{"compound": "a-InGaZnO4 at a low density of 5.53 g/cm³", "system": "O atom (neighbours Ga at 1.81 Å (which has 4 O), Zn at 2.11 Å (4 O), In at 2.24 Å (4 O), In at 2.49 Å (5 O); 2.14 Å from the defect) at an O vacancy (charge +2; the missing O was bonded to 2 In and 1 Ga; nearest metals In at 2.2 Å, Ga at 2.3 Å, In at 2.4 Å, In at 3.3 Å and Ga at 3.6 Å), 1 eV broadening, energy scale calibrated to ZnO's measured peak", "method": "LAK with a full core hole on r2SCAN geometries", "remark": "not checked against measurements; a learned potential made the glass", "absolute height of the 1st of 5 peaks in the oxygen K-edge absorption spectrum [Mb]": 1.09, "σ_abs at O K-edge peak 2 of 5 [Mb]": 1.04, "O K-edge XANES peak cross-section (peak 3 of 5) [Mb]": 0.67, "peak absorption cross section σ_peak at the oxygen K edge (4th peak out of 5) [Mb]": 0.40, "peak absorption cross section σ_peak at the oxygen K edge (5th peak out of 5) [Mb]": 0.41}
{"compound": "non-crystalline In-Ga oxide of metal composition In:Ga = 2:1", "system": "O atom (neighbours Ga at 1.95 Å (which has 4 O), In at 2.23 Å (6 O), In at 2.24 Å (5 O), In at 2.35 Å (6 O); 2.42 Å from the defect) at an O vacancy (charge 0; the missing O was bonded to 2 In and 1 Ga; nearest metals In at 1.9 Å, In at 2.1 Å, Ga at 2.2 Å, In at 3.6 Å and In at 3.6 Å), 1 eV broadening, energy scale calibrated to ZnO's measured peak", "method": "r2SCAN with a full core hole", "remark": "not checked against measurements; a learned potential made the glass; it may ionize in a larger cell", "absolute height of the 1st of 3 peaks in the oxygen K-edge absorption spectrum [Mb]": 1.33, "σ_abs at O K-edge peak 2 of 3 [Mb]": 0.78, "O K-edge XANES peak cross-section (peak 3 of 3) [Mb]": 0.38}